Within DFT (PBEsol), 21H-SiC in #156 (+1.5% biaxial strain in the (0001) plane) is found to have a lowest optical phonon at the zone centre (negative if imaginary) of 44.05 cm⁻¹, a mean electronic relative permittivity of 7.242, a long-wavelength refractive index (mean over directions) of 2.691 and a birefringence (extraordinary less ordinary index) of 0.015. In the lab, unstrained SiC (6H, P63mc) shows a refractive index of 2.6 (visible range). In the lab, unstrained SiC (α (4H or 6H)) shows a size of the birefringence of 0.043 (single crystal, at 589 nm). In the lab, unstrained SiC (α) shows an electronic permittivity of 6.7 (from n squared). COS in R3m (at 1 GPa) was studied in r2SCAN+D3(BJ), where its lowest optical phonon at the zone centre (negative if imaginary) equals 127.6 cm⁻¹. monoclinic C6H4N2Se in #14 (at 3 GPa) was studied in r2SCAN+D3(BJ), where its lowest optical phonon at the zone centre (negative if imaginary) equals 39.53 cm⁻¹. tetragonal Cd7 S1 Te6 in #119 was studied in PET-OMat-S (machine-learned potential), where its lowest optical phonon at the zone centre (negative if imaginary) equals 24.49 cm⁻¹. Within DFT (PBEsol), Co2Pt2Cu3 in C2/m is found to have a lowest optical phonon at the zone centre (negative if imaginary) of 96.52 cm⁻¹. cubic Ga1 Pt1 S8 W4 in #216 was studied in PET-OMat-S (machine-learned potential), where its lowest optical phonon at the zone centre (negative if imaginary) equals -90.48 cm⁻¹. Within DFT (PBEsol), cubic O2 Si1 in #230 (-1.5% biaxial strain in the (111) plane) is found to have a lowest optical phonon at the zone centre (negative if imaginary) of -28.12 cm⁻¹, a mean electronic relative permittivity of 2.068, a long-wavelength refractive index (mean over directions) of 1.438 and a birefringence (extraordinary less ordinary index) of 0.009. As measured, unstrained O2 Si1 (amorphous) has a refractive index of 1.46 (glass). As measured, unstrained O2 Si1 (phase not stated) has an electronic permittivity of 2.3 (from n squared). As measured, unstrained O2 Si1 (quartz, P3121) has a size of the birefringence of 0.009 (approximate value). Within SevenNet-l3i5+D3(BJ) (machine-learned potential), rhombohedral In1 Sn1 Te1 in #166 is found to have a lowest optical phonon at the zone centre (negative if imaginary) of 20.86 cm⁻¹. Within PET-OMat-S (machine-learned potential), Ag2PuCl6 in C2/m is found to have a lowest optical phonon at the zone centre (negative if imaginary) of 26.80 cm⁻¹. tetragonal Ag1 Pd3 Sc2 in #99 was studied in SevenNet-0 (machine-learned potential), where its lowest optical phonon at the zone centre (negative if imaginary) equals 63.06 cm⁻¹. Within DFT (PBEsol), orthorhombic Br1 Cl3 Cs1 Fr3 in #38 is found to have a lowest optical phonon at the zone centre (negative if imaginary) of 21.94 cm⁻¹, a mean electronic relative permittivity of 2.631, an onset of strong absorption (10 per μm) of 5.225 eV, a reflectance at 589 nm of 7.355 %, a refractive index at 589 nm of 1.744 and an extinction coefficient at 589 nm of 0.000. tetragonal Ge3 O8 Zr1 in #111 was studied in DFT (PBEsol), where its lowest optical phonon at the zone centre (negative if imaginary) equals -207.9 cm⁻¹, its mean electronic relative permittivity equals 5.260 and its long-wavelength refractive index (mean over directions) equals 2.293.